## intermetallic TiGa (Amm2)
hybrid DFT (HSE06) results
calculated band gap: 0.00 eV

## scandium titanium oxide (Sc₄TiO₄) (I4/m)
DFT (LDA) results
calculated band gap: 0.00 eV